First-principles data

Within rev-vdW-DF2, a pseudomorphic Pd film on Cu(100) (remark: the same calculation in r2SCAN+rVV10 missed its lab check on wetting) is found to have a differential formation energy per atom of monolayer 1, unstrained bulk metal reference (wetting if negative) of -0.02 eV, a formation energy per atom of monolayer 2 relative to the unstrained bulk metal of 0.16 eV, a formation energy per atom of monolayer 3 relative to the unstrained bulk metal of 0.13 eV, a Δγ = (EML/sub − E_sub − N E_bulk)/A of -0.06 J/m^2, a −E_ads per atom for the first monolayer, relative to free atoms (positive = bound) of 4.05 eV and an energy of the substrate-capped first monolayer relative to the uncapped overlayer, per film atom of -0.02 eV.
Within r2SCAN+rVV10, a pseudomorphic Pt film on Rh(110) (remark: this method missed its lab check on wetting; the slab's magnetism may be an artefact) is found to have a differential formation energy per atom of monolayer 1, unstrained bulk metal reference (wetting if negative) of -0.29 eV, a formation energy per atom of monolayer 2 relative to the unstrained bulk metal of -0.06 eV, a formation energy per atom of monolayer 3 relative to the unstrained bulk metal of 0.06 eV, a Δγ = (EML/sub − E_sub − N E_bulk)/A of -0.46 J/m^2, a −E_ads per atom for the first monolayer, relative to free atoms (positive = bound) of 6.40 eV and an energy of the substrate-capped first monolayer relative to the uncapped overlayer, per film atom of 0.18 eV.
pseudomorphic Pd on Al(110) was studied in r2SCAN+rVV10 (remark: this method missed its lab check on wetting; this method wrongly makes the bulk metal magnetic), where its differential formation energy per atom of monolayer 1, unstrained bulk metal reference (wetting if negative) equals -1.28 eV, its formation energy per atom of monolayer 2 relative to the unstrained bulk metal equals 0.06 eV, its formation energy per atom of monolayer 3 relative to the unstrained bulk metal equals 0.10 eV and its Δγ = (EML/sub − E_sub − N E_bulk)/A equals -1.83 J/m^2.
Within DFT-PBEsol, a pseudomorphic Ru film on Ag(111) (remark: the same calculation in r2SCAN+rVV10 missed its lab check on wetting) is found to have a differential formation energy per atom of monolayer 1, unstrained bulk metal reference (wetting if negative) of 1.91 eV, a formation energy per atom of monolayer 2 relative to the unstrained bulk metal of -0.30 eV, a formation energy per atom of monolayer 3 relative to the unstrained bulk metal of 0.20 eV, a Δγ = (EML/sub − E_sub − N E_bulk)/A of 4.30 J/m^2, a −E_ads per atom for the first monolayer, relative to free atoms (positive = bound) of 5.86 eV and an energy of the substrate-capped first monolayer relative to the uncapped overlayer, per film atom of -0.48 eV.
Within DFT-PBEsol, pseudomorphic Fe on Ru(0001) (remark: the same calculation in r2SCAN+rVV10 missed its lab check on wetting) is found to have a differential formation energy per atom of monolayer 1, unstrained bulk metal reference (wetting if negative) of 0.21 eV, a Δγ = (EML/sub − E_sub − N E_bulk)/A of 0.53 J/m^2, a −E_ads per atom for the first monolayer, relative to free atoms (positive = bound) of 5.45 eV and an energy of the substrate-capped first monolayer relative to the uncapped overlayer, per film atom of 0.07 eV.
a pseudomorphic W film on Rh(111) was studied in r2SCAN+rVV10 (remark: this method missed its lab check on wetting; the slab's magnetism may be an artefact), where its differential formation energy per atom of monolayer 1, unstrained bulk metal reference (wetting if negative) equals 0.41 eV, its formation energy per atom of monolayer 2 relative to the unstrained bulk metal equals 0.48 eV, its formation energy per atom of monolayer 3 relative to the unstrained bulk metal equals 0.58 eV, its Δγ = (EML/sub − E_sub − N E_bulk)/A equals 1.07 J/m^2, its −E_ads per atom for the first monolayer, relative to free atoms (positive = bound) equals 7.94 eV and its energy of the substrate-capped first monolayer relative to the uncapped overlayer, per film atom equals -0.95 eV.
a pseudomorphic Cu film on Pt(111) was studied in DFT-PBEsol (remark: the same calculation in r2SCAN+rVV10 missed its lab check on wetting), where its differential formation energy per atom of monolayer 1, unstrained bulk metal reference (wetting if negative) equals -0.08 eV, its formation energy per atom of monolayer 2 relative to the unstrained bulk metal equals 0.05 eV, its formation energy per atom of monolayer 3 relative to the unstrained bulk metal equals 0.14 eV, its Δγ = (EML/sub − E_sub − N E_bulk)/A equals -0.18 J/m^2, its −E_ads per atom for the first monolayer, relative to free atoms (positive = bound) equals 4.15 eV and its energy of the substrate-capped first monolayer relative to the uncapped overlayer, per film atom equals -0.34 eV.
Within RPBE, pseudomorphic Ir on Cu(100) (remark: the same calculation in r2SCAN+rVV10 missed its lab check on wetting) is found to have a differential formation energy per atom of monolayer 1, unstrained bulk metal reference (wetting if negative) of 0.76 eV, a formation energy per atom of monolayer 2 relative to the unstrained bulk metal of 0.22 eV, a formation energy per atom of monolayer 3 relative to the unstrained bulk metal of 0.18 eV, a Δγ = (EML/sub − E_sub − N E_bulk)/A of 1.80 J/m^2, a −E_ads per atom for the first monolayer, relative to free atoms (positive = bound) of 5.77 eV and an energy of the substrate-capped first monolayer relative to the uncapped overlayer, per film atom of -0.23 eV.
a pseudomorphic Ti film on Au(110) was studied in RPBE (remark: the same calculation in r2SCAN+rVV10 missed its lab check on wetting), where its differential formation energy per atom of monolayer 1, unstrained bulk metal reference (wetting if negative) equals 0.14 eV, its formation energy per atom of monolayer 2 relative to the unstrained bulk metal equals 0.39 eV, its formation energy per atom of monolayer 3 relative to the unstrained bulk metal equals -0.43 eV, its Δγ = (EML/sub − E_sub − N E_bulk)/A equals 0.18 J/m^2, its −E_ads per atom for the first monolayer, relative to free atoms (positive = bound) equals 4.67 eV and its energy of the substrate-capped first monolayer relative to the uncapped overlayer, per film atom equals -0.83 eV.
Within DFT-PBEsol, pseudomorphic Ti on Rh(110) (remark: the same calculation in r2SCAN+rVV10 missed its lab check on wetting) is found to have a differential formation energy per atom of monolayer 1, unstrained bulk metal reference (wetting if negative) of -1.55 eV, a formation energy per atom of monolayer 2 relative to the unstrained bulk metal of 0.41 eV, a formation energy per atom of monolayer 3 relative to the unstrained bulk metal of -0.05 eV, a Δγ = (EML/sub − E_sub − N E_bulk)/A of -2.45 J/m^2, a −E_ads per atom for the first monolayer, relative to free atoms (positive = bound) of 7.37 eV and an energy of the substrate-capped first monolayer relative to the uncapped overlayer, per film atom of -0.42 eV.
Within rev-vdW-DF2, pseudomorphic Pd on Ag(100) (remark: the same calculation in r2SCAN+rVV10 missed its lab check on wetting) is found to have a differential formation energy per atom of monolayer 1, unstrained bulk metal reference (wetting if negative) of 0.31 eV, a formation energy per atom of monolayer 2 relative to the unstrained bulk metal of 0.07 eV, a formation energy per atom of monolayer 3 relative to the unstrained bulk metal of 0.02 eV, a Δγ = (EML/sub − E_sub − N E_bulk)/A of 0.59 J/m^2, a −E_ads per atom for the first monolayer, relative to free atoms (positive = bound) of 3.71 eV and an energy of the substrate-capped first monolayer relative to the uncapped overlayer, per film atom of -0.45 eV.
a pseudomorphic Os film on Cu(111) was studied in rev-vdW-DF2 (remark: the same calculation in r2SCAN+rVV10 missed its lab check on wetting), where its differential formation energy per atom of monolayer 1, unstrained bulk metal reference (wetting if negative) equals 1.10 eV, its formation energy per atom of monolayer 2 relative to the unstrained bulk metal equals 0.52 eV, its formation energy per atom of monolayer 3 relative to the unstrained bulk metal equals 0.57 eV, its Δγ = (EML/sub − E_sub − N E_bulk)/A equals 3.12 J/m^2, its −E_ads per atom for the first monolayer, relative to free atoms (positive = bound) equals 7.61 eV and its energy of the substrate-capped first monolayer relative to the uncapped overlayer, per film atom equals -0.02 eV.
a pseudomorphic Pd film on Ta(100) was studied in r2SCAN+rVV10 (remark: this method missed its lab check on wetting; this method wrongly makes the bulk metal magnetic), where its differential formation energy per atom of monolayer 1, unstrained bulk metal reference (wetting if negative) equals -1.39 eV, its formation energy per atom of monolayer 2 relative to the unstrained bulk metal equals -0.29 eV, its formation energy per atom of monolayer 3 relative to the unstrained bulk metal equals 0.19 eV and its Δγ = (EML/sub − E_sub − N E_bulk)/A equals -2.05 J/m^2.
a pseudomorphic Pt film on Pd(110) was studied in DFT-PBEsol (remark: the same calculation in r2SCAN+rVV10 missed its lab check on wetting), where its differential formation energy per atom of monolayer 1, unstrained bulk metal reference (wetting if negative) equals 0.20 eV, its formation energy per atom of monolayer 2 relative to the unstrained bulk metal equals -0.08 eV, its formation energy per atom of monolayer 3 relative to the unstrained bulk metal equals 0.00 eV, its Δγ = (EML/sub − E_sub − N E_bulk)/A equals 0.31 J/m^2 and its energy of the substrate-capped first monolayer relative to the uncapped overlayer, per film atom equals -0.32 eV.
Within RPBE, a pseudomorphic Zr film on Nb(100) (remark: the same calculation in r2SCAN+rVV10 missed its lab check on wetting) is found to have a differential formation energy per atom of monolayer 1, unstrained bulk metal reference (wetting if negative) of -0.60 eV, a formation energy per atom of monolayer 2 relative to the unstrained bulk metal of 0.22 eV, a formation energy per atom of monolayer 3 relative to the unstrained bulk metal of 0.03 eV, a Δγ = (EML/sub − E_sub − N E_bulk)/A of -0.86 J/m^2, a −E_ads per atom for the first monolayer, relative to free atoms (positive = bound) of 6.26 eV and an energy of the substrate-capped first monolayer relative to the uncapped overlayer, per film atom of 1.06 eV.
Within r2SCAN+rVV10, a coherently strained Fe film on bare TiC(100) (remark: this method missed its lab check on wetting) is found to have a differential formation energy per atom of monolayer 1, unstrained bulk metal reference (wetting if negative) of 0.97 eV, a formation energy per atom of monolayer 2 relative to the unstrained bulk metal of -0.37 eV, a formation energy per atom of monolayer 3 relative to the unstrained bulk metal of 0.21 eV, a Δγ = (EML/sub − E_sub − N E_bulk)/A of 1.67 J/m^2 and a −E_ads per atom for the first monolayer, relative to free atoms (positive = bound) of 3.91 eV.
a pseudomorphic W film on Ta(100) was studied in DFT-PBEsol (remark: the same calculation in r2SCAN+rVV10 missed its lab check on wetting), where its differential formation energy per atom of monolayer 1, unstrained bulk metal reference (wetting if negative) equals 0.67 eV, its formation energy per atom of monolayer 2 relative to the unstrained bulk metal equals 0.10 eV, its formation energy per atom of monolayer 3 relative to the unstrained bulk metal equals 0.24 eV, its Δγ = (EML/sub − E_sub − N E_bulk)/A equals 0.99 J/m^2, its −E_ads per atom for the first monolayer, relative to free atoms (positive = bound) equals 8.48 eV and its energy of the substrate-capped first monolayer relative to the uncapped overlayer, per film atom equals -0.75 eV.
Within rev-vdW-DF2, a pseudomorphic Ag film on W(110) (remark: the same calculation in r2SCAN+rVV10 missed its lab check on wetting) is found to have a differential formation energy per atom of monolayer 1, unstrained bulk metal reference (wetting if negative) of -0.36 eV, a formation energy per atom of monolayer 2 relative to the unstrained bulk metal of -0.03 eV, a formation energy per atom of monolayer 3 relative to the unstrained bulk metal of 0.04 eV, a Δγ = (EML/sub − E_sub − N E_bulk)/A of -0.82 J/m^2, a −E_ads per atom for the first monolayer, relative to free atoms (positive = bound) of 3.13 eV and an energy of the substrate-capped first monolayer relative to the uncapped overlayer, per film atom of 1.80 eV.
a pseudomorphic Ti film on Re(0001) was studied in r2SCAN+rVV10 (remark: this method missed its lab check on wetting), where its differential formation energy per atom of monolayer 1, unstrained bulk metal reference (wetting if negative) equals -0.32 eV, its formation energy per atom of monolayer 2 relative to the unstrained bulk metal equals 0.11 eV, its formation energy per atom of monolayer 3 relative to the unstrained bulk metal equals 0.14 eV, its Δγ = (EML/sub − E_sub − N E_bulk)/A equals -0.78 J/m^2, its −E_ads per atom for the first monolayer, relative to free atoms (positive = bound) equals 5.19 eV and its energy of the substrate-capped first monolayer relative to the uncapped overlayer, per film atom equals 0.06 eV.
Within RPBE, pseudomorphic W on Al(110) (remark: the same calculation in r2SCAN+rVV10 missed its lab check on wetting) is found to have a differential formation energy per atom of monolayer 1, unstrained bulk metal reference (wetting if negative) of 1.74 eV, a formation energy per atom of monolayer 2 relative to the unstrained bulk metal of 0.14 eV, a formation energy per atom of monolayer 3 relative to the unstrained bulk metal of 0.35 eV, a Δγ = (EML/sub − E_sub − N E_bulk)/A of 2.39 J/m^2, a −E_ads per atom for the first monolayer, relative to free atoms (positive = bound) of 5.91 eV and an energy of the substrate-capped first monolayer relative to the uncapped overlayer, per film atom of -1.58 eV.
Within RPBE, a pseudomorphic W film on Mg(0001) (remark: the same calculation in r2SCAN+rVV10 missed its lab check on wetting) is found to have a differential formation energy per atom of monolayer 1, unstrained bulk metal reference (wetting if negative) of 3.01 eV, a formation energy per atom of monolayer 2 relative to the unstrained bulk metal of -0.60 eV, a formation energy per atom of monolayer 3 relative to the unstrained bulk metal of 1.17 eV, a Δγ = (EML/sub − E_sub − N E_bulk)/A of 5.33 J/m^2, a −E_ads per atom for the first monolayer, relative to free atoms (positive = bound) of 4.65 eV and an energy of the substrate-capped first monolayer relative to the uncapped overlayer, per film atom of -1.01 eV.
a pseudomorphic V film on TiN(111), with the next N layer fully replaced by O was studied in RPBE (remark: the same calculation in r2SCAN+rVV10 missed its lab check on wetting; an idealized termination), where its differential formation energy per atom of monolayer 1, unstrained bulk metal reference (wetting if negative) equals 1.53 eV, its Δγ = (EML/sub − E_sub − N E_bulk)/A equals 3.17 J/m^2 and its −E_ads per atom for the first monolayer, relative to free atoms (positive = bound) equals 3.31 eV.
a pseudomorphic Co film on Al(100) was studied in DFT-PBEsol (remark: the same calculation in r2SCAN+rVV10 missed its lab check on wetting; a layer relaxed to another structure in this method), where its differential formation energy per atom of monolayer 1, unstrained bulk metal reference (wetting if negative) equals 0.57 eV, its formation energy per atom of monolayer 2 relative to the unstrained bulk metal equals 0.07 eV, its Δγ = (EML/sub − E_sub − N E_bulk)/A equals 1.13 J/m^2, its −E_ads per atom for the first monolayer, relative to free atoms (positive = bound) equals 5.25 eV and its energy of the substrate-capped first monolayer relative to the uncapped overlayer, per film atom equals -1.61 eV.
a pseudomorphic W film on Ti(0001) was studied in RPBE (remark: the same calculation in r2SCAN+rVV10 missed its lab check on wetting; the slab's magnetism may be an artefact), where its differential formation energy per atom of monolayer 1, unstrained bulk metal reference (wetting if negative) equals 0.70 eV, its formation energy per atom of monolayer 2 relative to the unstrained bulk metal equals 0.25 eV, its formation energy per atom of monolayer 3 relative to the unstrained bulk metal equals 0.38 eV, its Δγ = (EML/sub − E_sub − N E_bulk)/A equals 1.48 J/m^2, its −E_ads per atom for the first monolayer, relative to free atoms (positive = bound) equals 6.95 eV and its energy of the substrate-capped first monolayer relative to the uncapped overlayer, per film atom equals -0.45 eV.